Hg(SH)Br in P63mc, hexagonal was studied in HSE06, where its theoretical band gap equals 2.09 eV. Within r²SCAN, Co6Zn2CN in P4/mmm is found to have a theoretical band gap of 0.00 eV.